DFT results

r2SCAN+rVV10 run on Q³ α-cristobalite SiO2(101) surface (4.9 SiOH nm⁻²), band of the Si-O stretch of OH bonded to Hf and Si (one mode per cell) at the reacting site after the step O-HfBr3* + NH3 → O-HfBr2(NH2)* + HBr (earlier: HfBr4 binds at O-H and loses Br as HBr), 1.6 nm² cell (remark: not checked against measurements; the product may have lower forms) finished: per-cell infrared absorption intensity for light polarized normal to the surface = 53 km/mol
DFT-PBEsol run on otherwise H-covered Si(110), band of the antisymmetric C-H stretch of CH3 bonded to Ga (4 modes per cell) at the reacting site after the step Ga(CH3)3(g) → Ga(CH3)2* + CH3* (at two bonded surface atoms (bare Si and bare Si)), 1.3 nm² cell (remark: not checked against measurements; the product may have lower forms) finished: per-cell infrared absorption intensity for light polarized normal to the surface = 6.3 km/mol
DFT-PBEsol run on InGaZnO4 (amorphous, surface OH: 6.9 nm⁻²), band of the symmetric Si-O stretch of O bonded to C and Si (mixed with the O-C stretch of CH2 bonded to C and O; Ga-O stretch of O bonded to Ga and Si; one mode per cell) at the reacting site after the step O-H* + Si(OEt)4 → O-Si(OEt)3* + EtOH, 1.2 nm² cell (remark: not checked against measurements; one small patch, and a learned potential made the glass; the product may have lower forms) finished: per-cell infrared absorption intensity for light polarized normal to the surface = 2.3 km/mol
rev-vdW-DF2 run on clean Rh(111) surface, band of the wag of NH2 bonded to N and Rh (mixed with the bend of NH bonded to N and two Rh; one mode per cell) at the reacting site after the step N2H4 → NHNH2* + H* (N2H4 dissociates at a bond to H), 1.0 nm² cell (remark: not checked against measurements; the product may have lower forms) finished: per-cell infrared absorption intensity for light polarized normal to the surface = 22 km/mol
rev-vdW-DF2 run on clean W(110) surface, band of the umbrella of CH3 bonded to C (the higher in wavenumber of 2 such; one mode per cell) at the reacting site after the step Ru(dmbd)(CO)3 → Ru(dmbd)(CO)2* + CO* (dmbd = 2,3-dimethylbutadiene), 1.1 nm² cell (remark: not checked against measurements; the product may have lower forms) finished: per-cell infrared absorption intensity for light polarized normal to the surface = 1.9 km/mol
DFT-PBEsol run on 4H-SiC(0001) with one Si–OH bond at every outermost Si atom, band of the Si-O stretch of OH bonded to Si (the higher in wavenumber of 2 such; one mode per cell) at the reacting site before the step O-H* + HfCl4 → O-HfCl3* + HCl, 1.0 nm² cell (remark: not checked against measurements; an idealized termination) finished: per-cell infrared absorption intensity for light polarized normal to the surface = 300 km/mol
r2SCAN+rVV10 run on hydroxyl-covered (0001) face of alpha-Al2O3 with 15.3 bridged OH groups/nm², band of the Al-O stretch of OH bonded to two Al and Hf (one mode per cell) at the reacting site after the step O-H* + HfI4 → O-HfI3* + HI, 1.4 nm² cell (remark: not checked against measurements; the product may have lower forms; less sure, as it couples to atoms that were held) finished: per-cell infrared absorption intensity for light polarized normal to the surface = 35 km/mol
DFT-PBEsol run on clean Ru(0001) surface, band of the antisymmetric Mo-Cl stretch of Cl bonded to Mo and Ru (one mode per cell) at the reacting site after the step MoCl3* → MoCl2* + Cl* (earlier: MoCl5 dissociates at its bond to Cl, then the fragment gives Cl to the face), 1.0 nm² cell (remark: not checked against measurements; other bonds also changed, which the equation doesn't show; the product may have lower forms) finished: per-cell infrared absorption intensity for light polarized normal to the surface = 0.1 km/mol
DFT-PBEsol run on bare Co(0001), band of the C-C stretch of CH bonded to two C (mixed with the bend of CH bonded to two C and Co; the 4th highest in wavenumber of 4 such; one mode per cell) at the reacting site after the step aniline → NHPh* + H* (aniline dissociates at a bond to H), 0.8 nm² cell (remark: not checked against measurements; the product may have lower forms) finished: per-cell infrared absorption intensity for light polarized normal to the surface = 1.4 km/mol
r2SCAN+rVV10 run on Si0.5Ge0.5(100) in which the dimer Si carries OH and the dimer Ge carries H, alternating sides along the row, band of the Ge-H stretch of GeH bonded to three Si (one mode per cell) at the reacting site before the step O-H* + HfCl4 → O-HfCl3* + HCl, 1.2 nm² cell (remark: not checked against measurements; one random arrangement of the alloy) finished: per-cell infrared absorption intensity for light polarized normal to the surface = 33 km/mol
DFT-PBEsol run on β-Si3N4(0001) (NH2: 6.0 nm⁻², NH: 6.0 nm⁻²), band of the symmetric N-H stretch of weakly hydrogen-bonded NH2 bonded to Si (7 modes per cell) at the reacting site before the step N-H* + HfI4 → N-HfI3* + HI, 1.5 nm² cell (remark: not checked against measurements; rough, from few k-points) finished: IR intensity per cell summed over both in-plane directions = 1700 km/mol
r2SCAN+rVV10 run on hydroxylated monoclinic HfO2(-111), with 2.3 terminal OH and 2.3 bridging OH per nm², band of the umbrella of CH3 bonded to C (mixed with the bend of CH bonded to two C and Ru; C-C stretch of CH bonded to two C and Ru; one mode per cell) at the reacting site after the step O-H* + Ru(EtCp)(dmpd) → O-Ru(EtCp)* + Hdmpd (dmpd = 2,4-dimethylpentadienyl), 1.3 nm² cell (remark: not checked against measurements; the product may have lower forms) finished: per-cell infrared absorption intensity for light polarized normal to the surface = 0.5 km/mol